Relaxed structures from a DFT study of N on O's site near the interface of amorphous SiO2 on amorphous InGaZnO4

They can include metastable forms and reference structures, such as a clean host or a free molecule. Learned potentials proposed many of the starting structures, and made any amorphous part.

A periodic cell (Ga20In20NO149Si35Zn20, charge +4, net moment 1 μB), relaxed in HSE06:
245
Lattice="11 0 0 0 11 0 0 0 26.3236" pbc="T T T"
Si 9.28 10.082 0.105
O 6.681 1.907 0.268
O 7.593 9.983 0.257
O 4.587 10.37 0.297
O 9.764 0.551 0.352
Zn 8.852 2.149 0.393
O 4.626 3.787 0.488
Zn 0.502 5.839 0.549
O 1.62 7.493 0.533
Ga 6.223 0.191 0.688
O 2.066 2.539 0.662
O 1.931 10.429 0.779
In 5.446 5.798 0.936
O 9.618 6.013 1.082
O 6.832 7.354 1.089
O 10.018 9.073 1.162
Zn 3.006 3.925 1.862
Ga 0.923 8.832 1.854
O 9.166 3.169 2.026
In 8.754 7.594 1.984
In 1.816 1.056 2.13
O 1.099 4.794 2.189
Zn 4.518 9.541 2.533
O 6.059 10.963 2.489
O 4.34 5.473 2.671
Ga 10.718 3.679 2.816
O 2.636 8.565 2.833
O 10.918 7.577 3.1
O 0.678 10.367 3.145
Zn 7.906 2.446 3.215
O 6.098 2.977 3.246
O 3.44 0.04 3.263
O 3.194 2.611 3.3
O 0.552 2.151 3.457
Zn 3.664 7.103 3.666
O 8.18 8.646 3.71
Ga 5.55 4.618 3.837
Zn 0.811 5.997 3.845
In 4.982 1.342 3.867
O 7.021 5.724 3.929
Zn 7.342 10.377 3.861
O 5.131 8.371 4.104
Ga 2.208 9.957 4.138
O 8.529 0.92 4.236
O 10.293 4.601 4.431
In 10.608 0.68 4.666
Zn 6.82 7.511 4.778
In 9.977 8.266 4.829
O 2.416 6.29 4.921
Ga 2.413 2.328 4.952
O 6.068 0.084 5.27
In 8.4 5.007 5.321
O 1.739 0.651 5.387
O 4.773 4.76 5.507
O 4.178 2.071 5.747
O 2.679 9.152 5.704
Zn 5 9.4 5.834
O 10.633 9.918 5.8
O 7.225 3.324 5.861
O 8.638 7.008 5.892
O 1.767 3.695 6.013
O 0.227 7.097 6.134
Zn 10.825 3.696 6.229
Ga 3.073 5.017 6.232
In 7.819 1.321 6.325
O 10.027 1.922 6.325
Ga 1.953 7.619 6.438
Ga 5.54 3.605 6.789
O 6.182 7.995 6.789
Ga 4.428 0.98 7.216
In 1.868 10.568 7.221
O 9.384 4.819 7.292
O 8.084 10.513 7.338
O 3.162 6.508 7.381
Ga 9.979 6.698 7.47
Zn 9.94 9.922 7.623
O 4.365 10.196 7.554
O 5.927 1.883 7.714
Ga 7.469 8.833 7.816
O 3.818 3.967 7.857
Zn 5.198 6.722 7.913
O 6.322 4.897 8.008
O 2.833 1.228 8.17
O 1.625 8.686 8.168
Zn 10.3 1.73 8.317
O 9.177 8.178 8.318
O 0.249 0.045 8.492
O 8.36 2.233 8.487
Ga 7.966 4.081 8.512
Ga 2.441 2.956 8.595
O 0.357 6.183 8.742
O 0.598 3.239 8.754
In 2.254 7.005 9.339
Ga 6.694 1.566 9.411
O 4.361 7.689 9.476
O 6.842 9.082 9.549
Ga 10.803 4.69 9.601
In 4.764 9.688 9.629
Zn 4.973 4.322 9.732
O 8.954 4.849 9.906
Zn 0.915 9.669 9.938
O 5.237 0.619 10.224
O 6.588 3.245 10.192
O 3.229 2.991 10.328
O 3.425 5.627 10.533
O 6.225 5.958 10.709
O 2.84 10.136 10.723
In 8.417 9.293 10.835
O 7.618 0.651 10.886
O 10.244 10.244 10.86
In 3.277 1.1 11.114
O 1.342 7.971 11.061
Ga 7.962 5.798 11.166
Ga 4.736 6.829 11.207
O 0.517 4.892 11.308
O 9.717 2.324 11.47
Zn 2.398 4.282 11.503
O 8.965 7.274 11.641
Ga 10.613 0.757 11.869
In 7.726 2.65 11.918
O 1.315 1.472 12.011
O 4.722 8.502 12.086
In 0.154 6.818 12.343
Zn 10.559 3.722 12.575
O 7.825 4.645 12.614
In 2.666 8.86 12.573
O 7.513 9.437 12.778
O 5.835 2.633 13.002
O 4.484 5.788 13.059
O 3.7 1.202 13.247
O 2.119 6.838 13.391
O 2.479 4.131 13.484
O 9.998 10.924 13.472
In 6.049 4.598 13.639
Zn 8.527 7.883 13.56
Ga 5.76 9.111 13.551
Zn 7.989 0.096 13.698
O 10.32 5.378 13.659
O 10.415 8.291 13.701
O 1.453 10.018 13.727
Si 5.147 1.474 13.91
Si 3.057 5.617 13.87
O 5.963 0.08 14.01
In 1.853 1.972 13.995
O 8.26 1.984 14.017
O 10.863 2.591 14.158
Si 10.936 9.755 14.159
O 6.691 7.66 14.426
O 4.15 9.009 14.598
Si 9.489 2.406 15.006
Si 9.814 5.334 15.184
O 4.956 2.235 15.384
O 8.668 6.491 15.374
O 6.321 5.212 15.516
O 3.415 5.683 15.469
O 9.187 3.9 15.596
Si 7.061 6.613 15.621
O 10.636 9.892 15.751
O 1.979 1.549 15.931
O 0.027 5.768 16.148
O 9.629 1.313 16.186
Si 4.088 9.275 16.166
O 8.129 10.187 16.561
O 5.518 9.804 16.695
O 2.864 10.133 16.699
Si 9.665 10.772 16.679
Si 5.18 1.916 16.935
Si 3.429 6.123 16.99
O 4.062 7.78 17.032
Si 2.495 0.675 17.131
O 6.765 7.25 17.088
O 6.563 1.171 17.159
Si 6.778 10.575 17.354
O 3.932 1.289 17.671
O 2.091 5.68 17.7
Si 0.449 5.759 17.686
O 5.437 3.368 17.914
O 4.675 5.792 18
Si 5.467 7.213 18.006
O 10.121 10.646 18.207
O 1.517 0.689 18.394
O 10.736 4.537 18.433
O 0.167 7.163 18.433
O 6.758 10.301 18.931
Si 0.059 0.633 19.085
O 10.285 2.043 19.078
N 5.462 3.32 19.147
O 5.776 7.946 19.373
O 2.425 8.116 19.601
Si 10.457 3.521 19.664
Si 0.945 7.458 19.821
Si 5.892 9.478 20.015
O 4.324 9.86 20.149
O 3.158 4.206 20.386
O 9.159 3.968 20.523
O 0.245 0.103 20.581
O 0.748 3.48 20.626
O 1.185 6.045 20.553
Si 4.701 4.04 20.687
O 0.084 8.479 20.7
Si 3.254 8.834 20.811
O 5.383 5.473 20.857
Si 1.742 4.638 21.08
O 6.565 9.652 21.437
Si 0.603 9.814 21.471
O 4 7.668 21.673
O 2.203 9.659 21.707
O 5.072 2.975 21.793
Si 8.844 3.988 22.116
Si 5.011 6.487 22.101
O 7.587 3.031 22.434
O 8.489 5.49 22.602
O 6.409 7.097 22.551
O 1.91 4.77 22.662
O 6.061 0.866 22.843
O 8.892 8.101 22.768
Si 6.16 2.459 22.914
O 10.182 3.561 22.903
O 10.855 9.91 22.873
Si 6.721 10.392 22.89
Si 7.902 6.887 23.121
O 8.316 10.634 23.082
O 4.351 5.522 23.236
Si 9.409 9.501 23.424
Si 2.917 5.053 23.883
O 6.075 9.521 24.061
O 5.767 2.996 24.39
Si 10.556 3.525 24.481
O 0.688 2.4 24.727
O 2.952 3.66 24.715
O 7.725 6.833 24.741
O 2.449 6.333 24.756
O 9.545 9.347 25.012
O 2.91 0.903 25.125
O 10.891 4.982 25.146
O 2.863 9.083 25.098
O 9.103 3.247 25.19
Si 2.179 2.364 25.371
In 6.388 8.344 25.645
Si 2.826 7.577 25.735
In 8.734 5.281 25.755
Si 3.067 10.478 25.931
Si 5.922 3.248 25.991
O 4.393 7.306 26.206
O 6.873 4.552 26.285

A periodic cell (Ga40In40NO299Si70Zn40, charge +5), relaxed in HSE06:
490
Lattice="11 11 0 -11 11 0 0 0 26.3236" pbc="T T T"
O -4.106 15.531 0.049
Si -1.683 10.04 0.13
Si 9.334 10.098 0.07
O -6.254 10.315 0.069
O 4.734 10.344 0.103
O -3.372 9.964 0.215
O 7.651 9.985 0.254
O 9.799 11.57 0.337
O -1.199 11.514 0.36
O -4.286 12.881 0.355
O 6.745 12.91 0.386
Zn -2.1 13.11 0.449
O 1.607 7.449 0.499
O -6.368 14.769 0.5
O 1.614 18.487 0.524
Zn -2.137 2.156 0.558
Zn 0.467 5.776 0.609
O 4.656 14.754 0.56
Zn 0.523 16.82 0.608
O 2.138 2.496 0.691
Ga -4.732 11.149 0.731
Ga 6.275 11.187 0.721
O 2.131 13.511 0.693
O -8.891 10.43 0.801
O 2.086 10.439 0.794
In -5.578 5.785 0.947
In 5.458 5.792 0.997
O -1.427 6.033 0.987
O -4.274 7.404 1.136
O 6.797 7.384 1.127
O -1.367 17.011 1.13
O -0.93 20.062 1.107
O -0.993 9.035 1.217
Zn 2.995 3.881 1.949
In -2.326 7.555 1.949
Ga 0.92 8.728 1.91
In -2.237 18.628 1.933
Ga 0.969 19.765 1.892
O -1.898 14.217 2.029
Zn 3.014 14.873 1.957
O -1.898 3.183 2.169
O 1.078 4.73 2.213
In -9.097 12.003 2.183
In 1.858 12.015 2.167
O 1.09 15.742 2.206
O -4.95 10.816 2.502
O 6.036 10.837 2.482
O 4.319 5.392 2.69
Zn -6.402 9.409 2.737
Zn 4.571 9.443 2.659
O 4.326 16.425 2.685
O 2.672 8.479 2.826
Ga -0.3 14.624 2.817
Ga -0.289 3.608 2.884
O -8.295 8.487 2.858
O -0.059 7.474 3.086
O -10.258 10.295 3.119
O 0.709 10.268 3.119
O -0.039 18.538 3.097
Zn -3.109 13.42 3.236
O -4.95 13.857 3.229
O 6.007 13.88 3.182
O -7.505 10.949 3.349
O 3.476 10.964 3.312
O 0.418 13.019 3.305
O 0.537 2.055 3.409
O -7.812 13.533 3.379
O 3.114 13.542 3.412
Zn 7.86 13.503 3.441
Zn 3.654 7.02 3.717
O -2.833 8.569 3.695
O 8.189 8.601 3.659
Zn 7.398 10.337 3.825
Ga -5.455 15.507 3.84
Ga 5.557 15.538 3.813
Zn 3.656 18.007 3.756
O -3.98 5.647 3.945
Zn 0.787 5.913 3.924
Zn -3.609 10.312 3.891
O -3.996 16.615 3.884
Zn 0.79 16.928 3.886
In -5.979 12.227 3.99
In 5.004 12.247 3.965
Ga 2.21 9.889 4.139
O 5.134 8.252 4.166
Ga -8.779 9.872 4.178
O -2.48 11.89 4.224
O 8.562 11.857 4.224
O -5.865 8.242 4.27
O -0.67 4.546 4.489
O -0.668 15.511 4.462
In -0.372 0.622 4.657
In -0.396 11.647 4.656
Zn 6.838 7.429 4.762
In -1.028 8.193 4.789
In -1.049 19.188 4.815
O 2.416 6.189 4.949
Zn -4.159 7.42 4.879
O 2.399 17.161 4.945
Ga -8.521 13.226 5.067
Ga 2.523 13.228 5.136
O 6.152 10.954 5.238
O -4.864 10.95 5.299
In -2.591 15.937 5.303
In -2.598 4.958 5.387
O -9.258 11.561 5.4
O 1.704 11.587 5.378
O 4.746 15.6 5.463
O -6.241 15.652 5.5
O 7.282 14.191 5.606
O -8.393 9.024 5.729
O 2.661 9.061 5.682
O -0.416 9.864 5.727
O -3.788 14.256 5.785
O -2.438 17.948 5.796
O -0.416 20.852 5.755
O -2.367 6.968 5.862
Zn 5.038 9.389 5.869
O -6.797 12.947 5.856
O 4.218 12.893 5.864
Zn -5.964 9.312 5.974
O 1.794 3.596 6.11
O 0.231 7.045 6.109
O 0.167 18.001 6.112
O 1.832 14.573 6.237
O -0.929 1.854 6.308
Zn -0.169 3.645 6.309
Ga 3.087 4.951 6.258
In 7.884 12.246 6.332
O -0.964 12.869 6.326
Zn -0.167 14.65 6.331
Ga 3.126 15.983 6.287
In -3.151 12.294 6.362
Ga 1.95 7.556 6.471
Ga 1.875 18.521 6.511
Ga 5.638 14.551 6.737
O 6.172 7.98 6.824
Ga -5.429 14.538 6.787
O -4.773 7.952 6.952
In -9.083 10.482 7.249
In 1.958 10.506 7.22
O -1.554 4.797 7.302
O -1.651 15.782 7.265
O 3.185 6.446 7.398
O -2.847 10.521 7.401
O 8.104 10.484 7.428
O 2.998 17.394 7.449
Ga -0.989 6.65 7.474
O 4.26 10.161 7.528
Ga -6.576 11.978 7.484
Ga -1.027 17.605 7.5
Zn -0.994 9.855 7.576
O -6.753 10.164 7.564
Ga 4.471 11.989 7.569
O 6.088 12.859 7.589
Zn -1.03 20.837 7.605
O -4.438 4.928 7.704
O -4.996 12.851 7.71
Ga 7.471 8.79 7.842
O 3.831 3.892 7.871
Zn 5.212 6.656 7.891
Ga -3.472 8.856 7.869
O 3.954 14.888 7.887
O -4.683 15.898 7.966
O 1.653 8.611 8.152
O -8.269 12.226 8.203
O 2.725 12.249 8.152
O -1.831 19.106 8.235
O 1.573 19.623 8.204
Zn -0.691 1.656 8.328
O -1.775 8.144 8.274
Zn -0.713 12.652 8.348
Zn -5.316 6.646 8.401
O 8.44 13.24 8.436
Ga 2.359 14.003 8.437
Ga 2.35 2.966 8.543
O -10.744 10.98 8.462
O 0.287 10.979 8.454
O -2.615 13.222 8.497
Ga -3.048 4.045 8.592
Ga -3.107 15.033 8.59
O 0.534 3.234 8.738
O 0.409 6.139 8.728
O 0.52 14.237 8.705
O 0.349 17.143 8.759
In 2.289 6.963 9.371
Ga 6.763 12.51 9.368
In 2.282 17.95 9.387
O -6.66 7.648 9.542
O 4.445 7.607 9.507
Ga -4.29 12.481 9.486
Ga -0.226 4.687 9.621
O -4.168 9.14 9.568
O 6.819 9.058 9.564
In 4.746 9.638 9.617
Ga -0.219 15.663 9.635
In -6.28 9.634 9.667
O 5.008 11.719 9.671
Zn -6.179 15.128 9.724
Zn 4.782 15.09 9.788
O -2.056 4.877 9.937
Zn 0.905 9.64 9.93
O -5.996 11.678 9.883
O 6.583 14.316 9.944
O -2.066 15.914 9.851
Zn 0.89 20.609 9.967
O -4.43 14.275 10.104
O 3.085 14 10.237
O -7.877 14.016 10.296
O -4.713 6.158 10.448
O 3.513 5.577 10.539
O 3.47 16.548 10.577
O 2.841 10.098 10.661
In 8.313 9.727 10.797
O -8.179 10.101 10.774
O 7.646 11.725 10.777
In -2.666 9.637 10.867
O -0.709 10.279 10.876
O 10.285 10.302 10.867
O -3.394 11.696 10.934
O 1.374 7.97 11.047
In -7.821 12.095 11.019
In 3.203 12.093 10.97
O 1.379 18.952 11.093
Ga -3.089 5.817 11.216
O 0.522 4.963 11.301
Ga -6.238 6.714 11.333
Ga 4.753 6.836 11.275
O 0.492 15.923 11.32
Ga -2.847 16.824 11.252
O -4.667 16.957 11.344
O -1.228 2.458 11.432
O -1.178 13.411 11.425
Zn 2.372 4.32 11.516
Zn 2.334 15.253 11.512
O -2.044 7.259 11.678
O -1.883 18.294 11.661
Ga -0.419 0.85 11.841
In 7.744 13.643 11.762
Ga -0.355 11.824 11.851
In -3.198 13.59 11.853
O 1.295 1.507 11.987
O 1.344 12.49 11.996
O 4.713 8.568 12.081
O -6.304 8.444 12.162
In 0.086 6.9 12.307
O 5.797 13.356 12.42
In 0.185 17.851 12.388
Zn -0.499 3.84 12.577
O -3.392 4.597 12.572
In -8.353 8.869 12.643
In 2.663 8.916 12.604
Zn -0.502 14.795 12.625
O -2.884 15.527 12.591
O 7.523 9.534 12.732
O -3.479 9.455 12.793
O -5.136 13.781 12.872
O 4.402 5.906 13.101
O 3.669 11.985 13.05
O -7.323 12.361 13.109
O 4.587 16.646 13.073
In -4.839 15.822 13.319
O 2.043 6.916 13.424
O 9.964 11.008 13.438
O 2.227 17.814 13.399
Zn -2.428 19.028 13.428
O 2.423 4.216 13.482
Zn -2.51 7.883 13.535
Ga -5.253 9.173 13.547
Ga 5.77 9.18 13.546
O -0.998 10.992 13.456
O 2.473 15.111 13.451
Zn -3.027 11.156 13.601
Si 5.132 12.454 13.61
O -0.73 5.471 13.658
O -0.614 8.352 13.696
O -5.051 11.185 13.744
Zn 7.929 11.21 13.713
Si -5.843 12.588 13.701
O -0.629 16.445 13.716
O -0.557 19.353 13.745
O 1.438 10.044 13.775
O -9.57 10.076 13.797
In 1.828 2.095 13.931
Si 2.992 5.699 13.894
In 5.968 15.158 13.883
Si 3.143 16.558 13.893
O 5.94 11.068 13.972
O -2.712 12.997 14.041
In 1.982 13 13.968
O 8.208 13.096 14.021
O -0.185 2.684 14.115
Si -0.097 9.805 14.15
O -0.081 13.613 14.16
Si -0.116 20.849 14.173
O 6.824 7.756 14.39
O -4.352 7.78 14.456
O 4.167 9.019 14.633
O -6.813 9.301 14.676
O 4.998 13.538 14.773
Si -1.548 2.532 14.983
Si -1.459 13.436 14.977
Si -1.237 5.446 15.181
O -6.012 13.187 15.24
Si -1.13 16.359 15.229
O -4.604 16.27 15.293
O -2.356 6.62 15.362
O -4.649 5.277 15.506
O 3.336 5.74 15.497
O 3.44 16.567 15.488
O -2.252 17.501 15.536
O -1.861 4.015 15.581
Si -3.989 6.694 15.615
O -1.798 14.915 15.608
Si -3.871 17.655 15.553
O -0.468 9.933 15.749
O -0.579 21.009 15.731
O 1.879 1.917 15.908
O 2.089 12.641 15.922
O -1.322 1.509 16.21
O -0.011 5.816 16.173
Si 4.068 9.387 16.18
Si -6.932 9.686 16.211
O -1.318 12.418 16.238
O 0.15 16.6 16.156
O -2.998 10.468 16.506
O -5.647 10.85 16.533
O 7.944 10.636 16.597
O 5.454 9.975 16.741
O 2.824 10.215 16.717
O -8.196 10.552 16.661
Si -1.388 10.863 16.657
Si 9.546 10.971 16.678
Si -5.912 12.565 16.685
Si 3.394 6.161 17.013
O 6.738 7.251 17.025
Si 3.654 16.056 17.009
O -4.26 7.338 17.075
O 4.037 7.849 17.052
Si -8.615 12.071 17.127
O 4.426 14.663 17.096
Si 2.485 11.771 17.171
O -6.551 8.581 17.277
O 6.205 12.551 17.334
Si -4.198 10.966 17.427
Si 6.563 10.981 17.384
O -4.442 12.621 17.426
O -7.166 12.751 17.63
Si 0.409 5.764 17.705
O 2.175 15.907 17.676
Si 0.679 16.492 17.65
O 2.061 5.718 17.754
O -3.146 15.114 17.818
Si 5.444 7.279 17.939
Si -5.613 7.43 17.946
Si 4.94 13.403 17.937
O 4.502 17.102 17.922
O 4.69 5.82 17.961
O 3.751 12.316 18.02
O -1.095 10.699 18.228
O 10.086 10.753 18.175
O 1.291 11.705 18.26
O 0.623 17.987 18.262
O -9.598 12.042 18.381
O -0.321 4.547 18.466
O 0.118 7.159 18.477
N -3.236 14.314 18.513
O -0.342 15.543 18.506
O -4.36 10.374 18.867
O 6.651 10.526 18.942
Si -0.015 0.724 19.098
Si -0.077 11.651 19.064
O -0.908 2.064 19.25
O -0.847 13.08 19.159
O 5.773 8.036 19.302
O -5.117 7.938 19.412
O 5.366 13.97 19.404
O 2.389 8.125 19.625
O 2.641 19.051 19.607
Si -0.66 3.572 19.718
Si 1.181 18.36 19.717
Si 0.907 7.469 19.845
Si -0.519 14.54 19.753
Si 5.856 9.576 19.95
Si -5.043 9.442 20.028
O 4.278 9.914 20.118
O -6.576 9.851 20.326
O 3.177 15.029 20.403
O -10.691 11.039 20.509
O 1.317 16.986 20.548
O 0.204 19.398 20.469
O 0.67 3.491 20.633
O 1.157 6.075 20.615
O 0.155 11.119 20.555
Si 4.75 14.79 20.645
O -1.86 14.994 20.584
O -1.871 4.11 20.653
O 3.095 4.179 20.704
O 0.053 8.502 20.715
O 0.744 14.458 20.712
Si 3.207 8.921 20.783
O 5.354 5.514 20.88
Si -7.635 8.755 20.876
O 5.353 16.285 20.86
Si 1.844 15.571 21.097
Si 1.602 4.646 21.168
Si 0.647 20.701 21.339
O 6.513 9.611 21.396
O -4.218 9.708 21.362
Si 0.554 9.854 21.459
Si -6.541 15.303 21.489
O -6.916 7.577 21.73
O 3.966 7.778 21.706
O -8.774 9.551 21.694
O 2.161 9.745 21.674
O -5.854 13.967 21.928
Si 4.999 6.627 22.029
O 4.958 13.952 22.005
Si -5.919 6.341 22.06
Si -2.173 3.967 22.245
Si -2.163 14.969 22.195
O -4.476 6.956 22.396
O -3.336 13.906 22.488
O 7.531 14.056 22.498
O 1.995 15.738 22.679
O -2.659 16.431 22.671
O -0.143 20.732 22.723
O 1.628 4.779 22.772
O 6.309 7.052 22.765
O -2.064 8.065 22.826
Si 6.759 10.359 22.84
O -2.158 19.024 22.791
O 4.142 5.314 22.895
O -2.401 5.429 22.943
O -0.148 9.934 22.881
Si -4.226 10.325 22.877
O 8.364 10.587 22.939
O -4.916 11.796 22.912
O 6.103 11.825 22.867
O -0.849 3.409 22.979
Si -4.764 13.376 23.014
Si 6.119 13.426 22.989
O -0.796 14.618 22.953
Si -3.094 6.881 23.189
O -2.661 10.604 23.21
Si -3.143 17.851 23.245
O 4.45 16.518 23.327
Si 9.423 9.449 23.357
Si -1.555 9.466 23.487
Si 2.72 5.014 23.907
O -4.916 9.342 23.913
Si 2.994 16.045 23.898
O 6.191 9.443 24.012
Si -0.42 3.451 24.549
O 5.793 13.883 24.506
O -5.149 13.968 24.466
Si -0.407 14.529 24.533
O 2.934 3.643 24.706
O 2.58 6.396 24.668
O 2.444 17.325 24.735
O 0.715 2.32 24.776
O -3.369 6.9 24.793
O 0.74 13.42 24.755
O 3.004 14.677 24.77
O -3.259 17.817 24.854
O -1.406 20.411 24.947
O -8.135 9.068 25.072
O 2.891 9.084 25.089
O -1.337 9.294 25.059
O -8.024 11.894 25.099
O 2.96 11.917 25.099
O 0 4.912 25.154
O -1.86 14.211 25.229
O -0.104 15.984 25.203
O -1.849 3.231 25.314
Si 2.205 2.311 25.409
Si 2.239 13.372 25.402
In -2.29 5.282 25.657
In -4.753 8.4 25.677
In 6.326 8.419 25.717
Si 2.809 18.565 25.714
Si 2.843 7.598 25.755
In -2.247 16.234 25.835
Si -7.837 10.457 25.892
Si 3.156 10.494 25.903
Si -5.043 14.219 26.081
Si 5.957 14.22 26.079
O -6.641 7.283 26.208
O -4.12 4.558 26.301
O 4.388 7.296 26.251
